GGA-PBEsol gives cubic Fe3AlH [Pm-3m, no. 221] a DOS within ~0.2 eV of E_F of 0.717 states/eV per atom, a spin polarization around the Fermi energy of -83.57 % and a maximum local spin moment of 1.876 Bohr magnetons.